According to PET-OMAD-S (machine-learned potential), Zn$_3$CdTeSe$_3$ [R3m] has a volume per atom of 25 Å³/atom.